Calculated properties

Crystal & Space group & Functional & Result \\
\hline
silver hexachlororhenate(IV) (Ag$_2$ReCl$_6$) & R$\bar{3}$ & r2SCAN+rVV10 & average Bader charge of Ag 0.64 e; average Bader charge of Re 1.81 e; average Bader charge of Cl -0.52 e \\
Ba$_2$NiPd$_3$Sn$_4$ & P$\bar{4}$m2 & r2SCAN & average Bader charge of Ba 1.28 e; average Bader charge of Ni -0.39 e; average Bader charge of Pd -0.85 e; average Bader charge of Sn 0.10 e \\